DFT results

formula	symmetry	functional	bulk modulus [GPa]	observed
cubic Dy5Lu3Ru2Sn2	F-43m, cubic	r²SCAN	69	-
tetragonal Pa3Si5Se2	I4/mmm, tetragonal	r²SCAN	111	-
rhombohedral Zr2WRe3	R-3, rhombohedral	r²SCAN	255	-
tetragonal GeO2	I4/m, tetragonal	r²SCAN	148	GeO2 (amorphous): bulk modulus 23 GPa
orthorhombic ordered In0.5Ga0.5Te	Pbca, orthorhombic	r²SCAN	16	-
YRu2Ge2	I4/mmm	r²SCAN	147	-
LuMo(PO4)3	R-3	r²SCAN	51	-
tetragonal SmNi3Ge3	I4/mmm, tetragonal	r²SCAN	136	-
orthorhombic TaAlGe	Cmcm, orthorhombic	GGA-PBEsol	146	-
monoclinic MoB2O6	C2, monoclinic	r2SCAN+U	61	-
orthorhombic ScMoO4	Pbcn, orthorhombic	r2SCAN+U	184	-
orthorhombic ordered In0.75Ga0.25N	Pmn21, orthorhombic	r²SCAN	152	-
Rb(HNO3)2(NO3)	P1	r2SCAN+rVV10	12	-
monoclinic Na2Ta5N8	P2/c, monoclinic	r²SCAN	175	-
Nd2Ir2O7	Imm2	r²SCAN	184	-
monoclinic HgAl4O7	C2/c, monoclinic	r²SCAN	136	-
monoclinic CaMgCdTe3	Cc, monoclinic	r2SCAN+rVV10	35	-
monoclinic TiTa5C2N	Cm, monoclinic	r²SCAN	264	-
SmNb3O9	Pna21	r²SCAN	179	-
trigonal Ba6Ru3O14	P3, trigonal	r²SCAN	42	-
tetragonal SrPbTe2	P4/mmm, tetragonal	r2SCAN+rVV10	41	-
triclinic Ga14O20S	P-1, triclinic	r²SCAN	173	-
trigonal Sc6Hf7Ti3AsTe31	P3m1, trigonal	r²SCAN	24	-
tetragonal Ti4In2N	I41/amd, tetragonal	r²SCAN	135	-
trigonal Rb3K3Sn2O3I4	P-3m1, trigonal	r2SCAN+rVV10	22	-
orthorhombic Ba3Hf5O13	Pmma, orthorhombic	r²SCAN	175	-
Y3ScAl4O12	Pm	r²SCAN	215	-
monoclinic Mg4In4SiTe12	C2, monoclinic	r2SCAN+rVV10	27	-
trigonal W18MoNS34	P3m1, trigonal	r2SCAN+rVV10	63	-
orthorhombic Nd2NiO4	Immm, orthorhombic	r2SCAN+U	148	-
monoclinic MnTiO4	P2/c, monoclinic	r2SCAN+U	228	-
monoclinic Rb3Er2SbS6	C2/m, monoclinic	r²SCAN	47	-